Simulation summary

a-InGaZnO₄ (cooling rate 3 K/ps), O atom (bonded to 1 In, 1 Ga and 1 Zn at 1.82 to 2.05 Å), defect-free, melt-quenched sample 7
functional: HSE06 on r2SCAN geometries
remark: such values missed their lab check; a learned potential made the glass
nuclear quadrupole coupling constant C_Q of ¹⁷O: 4.99 MHz

BPSG with an atomic ratio B:P:Si = 3:2:14 (modeled as Si₂₈B₆P₄O₇₅), reaction B-O + H2 → B-H + H-O of one molecule with one B-O bond, at one 1.35 Å bond picked for a low transition state, with the attacked B bonded to 3 O, and the leaving O to 1 B and 1 Si at an angle of 134° to the bond, before the molecule comes
functional: r2SCAN+rVV10
remark: the glass is a bond-switching model
Bader atomic charge Q of the attacked boron centre: 2.44 e
net atomic charge of the leaving O from Bader analysis: -1.61 e

5-layer stack of WSe2 in AbA CaC BcB CbC BcB stacking, stacking written from the bottom layer up, anion sites capitalized
functional: DFT (LDA)
remark: not checked against measurements; the LDA lacks long-range dispersion
layer-layer binding energy per vdW interface: 12.93 meV/Å^2

sinoite (N₂OSi₂), N_{O}, lowest-energy structure taken separately for each charge
functional: DFT-HSE06
remark: the supercell may bias an open shell's anisotropy; not checked against measurements
biaxial strain coefficient of the formation energy, (001) plane, tensile strain positive, charge state q = 0: -64 meV/%
formation energy change per unit tensile strain under [100] uniaxial stress, defect charge 0: -30 meV/%

Pca2_1 ZrO₂(001) ferroelectric capacitor with IrAl(110) top and bottom electrodes in short circuit, sharp-interface monodomain model, 8 cation planes, IrAl (CsCl prototype) strained to the film's in-plane cell, cubic fluorite reference for P
functional: r2SCAN+rVV10
remark: not checked against measurements
out-of-plane zero-field polarization of the structure at the film center, relative to cubic fluorite: 58.0 μC/cm²
out-of-plane strain at the film centre with respect to bulk constrained to the same in-plane lattice: -0.3 %
mean bulk cation–anion polar displacement along the out-of-plane direction: 0.29 Å

heavily aluminum-doped 3C-SiC (F-43m, doping concentration 1.5×10²¹ cm⁻³, 3.12% Si-site substitution), periodic charge-neutral doping, pristine r2SCAN lattice constants, SOC not included
functional: LAK on r2SCAN geometries
remark: not checked against measurements
root-mean-square matrix element for hole scattering by dopants, multiplied by the cell volume, at wavevector transfer 0.72 Å⁻¹ and 0.16 eV from the band edge: 31 eV Å³

gaseous VOF3⁺, doublet, cation of: trifluorooxovanadium
functional: ωB97X-D3(BJ)
E_ZPE: 0.281 eV
lowest normal-mode frequency (harmonic): 36 cm-1
maximum harmonic vibrational wavenumber: 948 cm-1

gaseous Al(N(CH3)2)2(hfac), hfac: hexafluoroacetylacetonate
functional: PBE0-D3(BJ)
molecular dipole moment: 1.03 D
HOMO energy: -5.92 eV
computed HOMO–LUMO energy gap: 2.52 eV
vibrational zero-point energy: 611.7 kJ mol⁻¹
standard absolute entropy, 298 K: 650 J/(mol K)